Simulation summary

tetragonal strontium titanate (space group No. 140)
functional: SCAN
remark: doubtful: it includes the strain energy of another functional's geometry
E_form: -3.53 eV per atom
measured: SrTiO3 (Pm-3m): formation enthalpy = -398.9 kcal/mol